Computed values

With RPBE, we obtain for a (010)-oriented surface of NbVO₅ (Cm) (5.6 Å thick film) an E_vac − E_CBM of 4.40 eV.
With GGA-PBEsol, we obtain for the (100) surface of BaSrTiSnO6 (I-4) (11.3 Å film) an E_vac − E_CBM of 3.61 eV.
With GGA-PBE, we obtain for a (112̄0)-oriented surface of ordered Sc₀.₅Al₀.₅N (P3m1) (10.0 Å thick film) an E_vac − E_CBM of 2.06 eV.
With GGA-PBE, we obtain for a (112̄0)-oriented surface of ordered HgSe₀.₅Te₀.₅ (R3m) (11.2 Å thick film) an E_vac − E_CBM of 4.62 eV.
With GGA-PBEsol, we obtain for a (100)-oriented surface of Li₃GaAl₂O₆ (C2/m) (13.0 Å thick film) an E_vac − E_CBM of 2.59 eV.
Calculations on a free-standing 2D crystal of ordered InTe₀.₅Se₀.₂₅S₀.₂₅ (Pm) (1L nanosheet) with PBE+D3(BJ) (remark: doubtful) yield an E_vac − E_CBM of 4.17 eV.
Calculations on a free-standing 2D crystal of WSTe (P6₃mc) (2-layer slab) with HSE06@PBE (remark: doubtful) yield an E_vac − E_CBM of 2.75 eV.
With rev-vdW-DF2, we obtain for a (010)-oriented surface of Ga₃AlN₃P (Cm) (5.0 Å thick film) an E_vac − E_CBM of 4.26 eV.
With r²SCAN, we obtain for a free-standing 2D crystal of BN (P6̄m2) (1L nanosheet) an E_vac − E_CBM of 0.81 eV. Experimentally, BN (cubic, F-43m) has an electron affinity of -0.3 eV.
Calculations on a free-standing 2D crystal of Sb₂SeTe₂ (R3m) (1L nanosheet) with LDA (remark: doubtful) yield an E_vac − E_CBM of 4.36 eV.
Calculations on a (010)-oriented surface of NaNO₂ (Imm2) (8.1 Å thick film) with HSE06@PBE yield an E_vac − E_CBM of 3.77 eV.
With r²SCAN, we obtain for a (010)-oriented surface of In₂GaAs₂Sb (Imm2) (12.9 Å thick film) an E_vac − E_CBM of 3.92 eV.
Calculations on a (001)-oriented surface of monoclinic ZrO₂ (10.3 Å thick film) with LDA yield an E_vac − E_CBM of 3.86 eV. Measurements on ZrO2 (phase not stated) find an electron affinity of 2.5 eV.
With GGA-PBEsol, we obtain for a (100)-oriented surface of PbBr₂ (P4₂/mnm) (14.1 Å thick film) an E_vac − E_CBM of 3.86 eV.
With r²SCAN, we obtain for a (0001)-oriented surface of beta-Sn₃N₄ (8.6 Å thick film) an E_vac − E_CBM of 5.63 eV.
Calculations on a sheet of MoSSe (P3m1) (2 layers) with SCAN yield an E_vac − E_CBM of 4.66 eV.
With HSE, we obtain for a neutral vacant W site in a sheet of WSe₂ (supercell size: 36 atoms) (remark: doubtful) an E_vac − E_CBM of 4.62 eV.
Calculations on a (010)-oriented surface of In₃AlGa₂P₃As₃ (Cm) (6.1 Å thick film) with r2SCAN+D3(BJ) yield an E_vac − E_CBM of 4.77 eV.
With r²SCAN, we obtain for a free-standing 2D crystal of CdI2-type PtO₂ (1L nanosheet) an E_vac − E_CBM of 5.30 eV.
With HSE06@PBE, we obtain for a (010)-oriented surface of ordered Sn₀.₅Ge₀.₅Te (Cm) (4.3 Å thick film) an E_vac − E_CBM of 3.63 eV.
With GGA-PBE, we obtain for a (100)-oriented surface of matlockite PbFCl (P4/nmm) (4.0 Å thick film) an E_vac − E_CBM of 3.54 eV.
Calculations on the (110) surface of CsCl-type CsBr (Pm-3m) (15.0 Å film) with GGA-PBEsol yield an E_vac − E_CBM of 1.27 eV.
Calculations on a (110)-oriented surface of ordered Hf₀.₅Zr₀.₅O₂ (I4₁/a) (7.1 Å thick film) with HSE06@PBE yield an E_vac − E_CBM of 1.42 eV.
Calculations on a free-standing 2D crystal of ordered W₀.₅Mo₀.₅Te₂ (Cm) (1L nanosheet) with vdW-DF-cx yield an E_vac − E_CBM of 3.73 eV.